{"formula": "CaSiSe₃", "sg": "Pm-3m", "xc": "r2SCAN", "density [g/cm³]": 4.323, "mean distance to the nearest neighbour [Å]": 2.650, "lattice constant a [Å]": 4.894, "mean distance from the Se site to its 2 nearest neighbours [Å]": 2.447}
{"formula": "Na2PbHfSe4", "sg": "P2/m", "xc": "PBEsol", "density [g/cm³]": 6.229, "mean distance to the nearest neighbour [Å]": 2.799, "lattice constant a [Å]": 7.199, "lattice constant b [Å]": 4.001, "lattice constant c [Å]": 7.274, "β of the conventional cell [°]": 108.0}
{"formula": "vanadium pentasulfide", "sg": "Pmmn", "xc": "HSE06+D3", "density [g/cm³]": 2.437, "mean distance to the nearest neighbour [Å]": 2.110, "lattice constant a [Å]": 4.271, "lattice constant b [Å]": 13.73, "lattice constant c [Å]": 6.094, "mean distance from the S site to its first shell of neighbours [Å]": 2.248, "expt.": "V2S5 (phase not stated): density = 3 g/cm³ (288 to 298 K)"}
{"formula": "AlGaN₂", "sg": "P3m1", "xc": "r2SCAN", "density [g/cm³]": 4.743, "mean distance to the nearest neighbour [Å]": 1.906, "lattice constant a [Å]": 3.145, "lattice constant c [Å]": 5.097, "mean distance from the Ga site to its first shell of neighbours [Å]": 1.934}